First-principles data

NNb2Zr [P4/nmm], (1 0 0)-oriented surface, 9.8 Å slab by r²SCAN → density of states within about 0.2 eV of the Fermi level 0.786 states/eV per atom
TaWN [P4/nmm], (100) surface, 7.7 Å film by HSE12s (remark: doubtful) → density of states within about 0.2 eV of the Fermi level 0.484 states/eV per atom
Ni2InSn2, (100) film, about 9 Å thick ({100} on the underlying tetragonal axes), with Si for the outermost Sn by GGA-PBEsol → density of states within about 0.2 eV of the Fermi level 0.544 states/eV per atom
B2CNi2Yb [I4/mmm] by HSE06 → density of states within about 0.2 eV of the Fermi level 0.206 states/eV per atom
CuPt2 [R-3m], (0001)-oriented surface, 13.2 Å slab by GGA-PBEsol → density of states within about 0.2 eV of the Fermi level 1.023 states/eV per atom
GeWZr [Pnma], (0 0 1)-oriented surface, 12.4 Å slab by GGA-PBEsol → density of states within about 0.2 eV of the Fermi level 0.552 states/eV per atom
FePdPtV [I-4m2] by r2SCAN+rVV10 (remark: doubtful) → density of states within about 0.2 eV of the Fermi level 0.678 states/eV per atom, mean Fermi velocity 2.878 10⁵ m/s, spin polarisation near the Fermi level -61.82 %, largest spin moment on one atom 3.119 μB
Ag2F8Sb [C2/m], (0 1 0)-oriented surface, 7.7 Å slab by r²SCAN → density of states within about 0.2 eV of the Fermi level 0.324 states/eV per atom
Ag2SnY2 [P4/mbm], (1 0 0)-oriented surface, 11.4 Å slab by r²SCAN → density of states within about 0.2 eV of the Fermi level 0.728 states/eV per atom
GeLa3Pd3 [Imm2], (0 1 0)-oriented surface, 10.8 Å slab by r²SCAN → density of states within about 0.2 eV of the Fermi level 0.626 states/eV per atom
MnV2S6 [C2/m] by optPBE-vdW (remark: doubtful) → density of states within about 0.2 eV of the Fermi level 0.399 states/eV per atom, spin polarisation near the Fermi level -41.96 %, largest spin moment on one atom 1.802 μB
Hf3C2N [P-3m1] by GGA-PBEsol → density of states within about 0.2 eV of the Fermi level 0.160 states/eV per atom, shear modulus (Hill average) 200.8 GPa, Young's modulus (Hill average) 478.6 GPa, elastic constant C11 524.3 GPa, elastic constant C12 123.6 GPa, elastic constant C13 131.8 GPa
NaCl-type InSe, (0 0 1)-oriented surface, 11.6 Å slab by r²SCAN → density of states within about 0.2 eV of the Fermi level 0.396 states/eV per atom
Au4Ga2In [R-3m], (10-11)-oriented surface, 7.3 Å slab by HISS → density of states within about 0.2 eV of the Fermi level 0.323 states/eV per atom
CaPt2AlSi [P4/nmm], (100) surface, 4.1 Å film by HSE12 (remark: doubtful) → density of states within about 0.2 eV of the Fermi level 0.287 states/eV per atom
Nb10Ge7 [P-31m], (10-11) surface, 8.4 Å film by r²SCAN → density of states within about 0.2 eV of the Fermi level 0.501 states/eV per atom
HfNi2Ti [P21/m], (1 0 0)-oriented surface, 9.5 Å slab by HSE06 → density of states within about 0.2 eV of the Fermi level 0.423 states/eV per atom
CaCo2Sn2 [I4/mmm], (1 0 0)-oriented surface, 4.2 Å slab by GGA-PBEsol → density of states within about 0.2 eV of the Fermi level 1.135 states/eV per atom, spin polarisation near the Fermi level -49.38 %, largest spin moment on one atom 0.990 μB
Al5Co2Ni2Pt, thin (101)-oriented layer, film thickness ~8 Å, plane indexed on the ordered lattice, Si replacing the outermost Al atoms by r²SCAN → density of states within about 0.2 eV of the Fermi level 0.428 states/eV per atom, spin polarisation near the Fermi level 20.36 %, largest spin moment on one atom 1.791 μB
AlCuGa [P4/nmm], (1 0 0)-oriented surface, 4.1 Å slab by GGA-PBEsol (remark: doubtful) → density of states within about 0.2 eV of the Fermi level 0.381 states/eV per atom
Mg2LaZn4 [I4/mmm] by BEEF-vdW (remark: doubtful) → density of states within about 0.2 eV of the Fermi level 0.444 states/eV per atom
GeSeTe [Pmm2], 2D sheet, 1-layer slab by rVV10 (remark: doubtful) → density of states within about 0.2 eV of the Fermi level 0.481 states/eV per atom
Cr6Ta7, thin (10-11)-oriented layer, thickness of about 8 Å, with substitution of the outermost Cr by Co by GGA-PBEsol → density of states within about 0.2 eV of the Fermi level 1.294 states/eV per atom, spin polarisation near the Fermi level -4.21 %, largest spin moment on one atom 0.486 μB
Co2ZnSi, (110) film, about 11 Å thick (on the ordered crystal's own axes), with Fe for the outermost Co by HSEsol → density of states within about 0.2 eV of the Fermi level 0.274 states/eV per atom, spin polarisation near the Fermi level 10.39 %, largest spin moment on one atom 2.688 μB
Ti4AuAsN2 [P-6m2], (11-20) surface, 6.1 Å film by HSE06 → density of states within about 0.2 eV of the Fermi level 0.382 states/eV per atom
ScHfP2 [I41/amd], (110) surface, 5.5 Å film by GGA-PBEsol → density of states within about 0.2 eV of the Fermi level 0.444 states/eV per atom
AuIrTi [C2/m], (1 0 0)-oriented surface, 4.4 Å slab by GAM (remark: doubtful) → density of states within about 0.2 eV of the Fermi level 0.659 states/eV per atom
Al3Pt2Sr2 [C2/m], (1 0 0)-oriented surface, 9.7 Å slab by GGA-PBEsol → density of states within about 0.2 eV of the Fermi level 0.570 states/eV per atom
Pd3RuSc4 [P4/mmm], (1 1 0)-oriented surface, 6.8 Å slab by r²SCAN → density of states within about 0.2 eV of the Fermi level 0.722 states/eV per atom
Nb3Pd, thin (010)-oriented layer, slab thickness ca. 9 Å, Miller indices {110} in the underlying cubic lattice, V substitution at the outermost Nb positions by r²SCAN (remark: doubtful) → density of states within about 0.2 eV of the Fermi level 0.967 states/eV per atom, spin polarisation near the Fermi level 4.40 %, largest spin moment on one atom 2.368 μB
Cr8Rh [I4/mmm] by LDA → density of states within about 0.2 eV of the Fermi level 1.091 states/eV per atom
CoCu [R-3m], (10-11)-oriented surface, 8.5 Å slab by HSE06 (remark: doubtful: the cells may be in different spin or electronic states, so their differences needn't come from the stated change) → density of states within about 0.2 eV of the Fermi level 0.291 states/eV per atom, spin polarisation near the Fermi level -22.06 %